Simulation summary

[r2SCAN+rVV10 with HSE06 band edges] stannite Ag2CdGeSe4, Co_{Ge} defect, in the growth that favours it most: E_f(q = +2, EF = E_VBM) = 1.66 eV, E_f(q = +1, EF = E_VBM) = 1.18 eV, E_f(q = 0, EF = E_VBM) = 1.33 eV, E_f(q = -1, EF = E_VBM) = 1.83 eV, E_f(q = -2, EF = E_VBM) = 2.91 eV
[r2SCAN with HSE06 band edges] Ca6SnO8 (space group Fm-3m, cubic), V_{Ca} defect, in the growth that favours it most (remark: further charges may be stable): E_f(q = -2, EF = E_VBM) = 6.76 eV
[r2SCAN+rVV10 with HSE06 band edges] HgCd3Te4 (space group I-42m, tetragonal), H_{i} defect, in the growth that favours it most: E_f(q = +1, EF = E_VBM) = 1.12 eV, E_f(q = -1, EF = E_VBM) = 3.20 eV
[r2SCAN with HSE06 band edges] NaY(PO4)F (space group C2/m, monoclinic), H_{i} defect, in the growth that favours it most: E_f(q = +1, EF = E_VBM) = -2.05 eV, E_f(q = 0, EF = E_VBM) = 3.61 eV, E_f(q = -1, EF = E_VBM) = 7.42 eV
[r2SCAN with HSE06 band edges] TmAgSe2 (space group P212121, orthorhombic), V_{Tm} defect, in the growth that favours it most (remark: further charges may be stable): E_f(q = +1, EF = E_VBM) = 2.36 eV, E_f(q = -1, EF = E_VBM) = 2.43 eV, E_f(q = -3, EF = E_VBM) = 2.76 eV
[r2SCAN with HSE06 band edges] AgCu2PS4 (space group I-42m, tetragonal), V_{Cu} defect, in the growth that favours it most: E_f(q = 0, EF = E_VBM) = 0.57 eV, E_f(q = -1, EF = E_VBM) = 0.67 eV
[r2SCAN+rVV10 with HSE06 band edges] Hg2BeTe3 (space group Cmc21), interstitial H, in the growth that favours it most: E_f(q = +1, EF = E_VBM) = 1.22 eV, E_f(q = -1, EF = E_VBM) = 2.54 eV
[r2SCAN+rVV10 with HSE06 band edges] HfSnS3 (space group Pnma, orthorhombic), V_{Hf} defect, in the growth that favours it most (remark: further charges may be stable): E_f(q = -4, EF = E_VBM) = 5.96 eV
[r2SCAN with HSE06 band edges] LaSb5O12 (space group R-3m, rhombohedral), F_{O} defect, site 18h at 0.12 0.88 0.13, in the growth that favours it most: E_f(q = +1, EF = E_VBM) = -1.69 eV, E_f(q = 0, EF = E_VBM) = 2.15 eV, E_f(q = -1, EF = E_VBM) = 5.41 eV
[r2SCAN with HSE06 band edges] HgZnS2 (space group Pmn21, orthorhombic), Li_{Hg} defect, in the growth that favours it most: E_f(q = +1, EF = E_VBM) = 1.22 eV, E_f(q = 0, EF = E_VBM) = 0.71 eV, E_f(q = -1, EF = E_VBM) = 0.74 eV
[r2SCAN with HSE06 band edges] CdZn2S3 (space group Cc, monoclinic), F_{S} defect, site 4a at 0.14 0.09 0.39, in the growth that favours it most: E_f(q = +1, EF = E_VBM) = -0.73 eV, E_f(q = -1, EF = E_VBM) = 3.58 eV
[r2SCAN with HSE06 band edges] In7GeIrO8 (space group F-43m, cubic), V_{O} defect, site 16e at 0.6 0.6 0.6, in the growth that favours it most: E_f(q = +2, EF = E_VBM) = -1.72 eV, E_f(q = 0, EF = E_VBM) = 0.67 eV
[r2SCAN with HSE06 band edges] SrAgP (space group P63/mmc, hexagonal), Ag_{i} defect, in the growth that favours it most (remark: further charges may be stable): E_f(q = +1, EF = E_VBM) = 2.31 eV, E_f(q = 0, EF = E_VBM) = 2.61 eV, E_f(q = -1, EF = E_VBM) = 2.90 eV, E_f(q = -2, EF = E_VBM) = 3.97 eV, E_f(q = -3, EF = E_VBM) = 5.31 eV
[r2SCAN with HSE06 band edges] Pr2O2Te (space group I4/mmm, tetragonal), H_{i} defect, in the growth that favours it most: E_f(q = +1, EF = E_VBM) = 0.80 eV, E_f(q = -1, EF = E_VBM) = 2.77 eV
[r2SCAN with HSE06 band edges] AlGeP (space group P3m1), N on P's site, site 1b at 1/3 2/3 0.08, in the growth that favours it most: E_f(q = 0, EF = E_VBM) = 2.05 eV
[r2SCAN with HSE06 band edges] Lu3Ga5O12 garnet, H_{i} defect, in the growth that favours it most: E_f(q = +1, EF = E_VBM) = -1.90 eV, E_f(q = -1, EF = E_VBM) = 6.71 eV